Compound & Space group & Functional & Result \\
\hline
TlLi2 & Cmcm & the bands' velocities (r²SCAN, with PBEsol's spin-orbit correction) & Drude plasma frequency from r2SCAN, SOC-corrected where applicable 5.07 eV \\
Sr5Ge3 & I4/mcm & r²SCAN & formation energy per atom -0.66 eV/atom \\
Bi2NiTi4 & I4/mcm & r²SCAN & net magnetic moment μ 0.00 Bohr magnetons per atom \\
AgCuZnSiTe4 & I-4 & r²SCAN & volume 28.1 Å³ per atom \\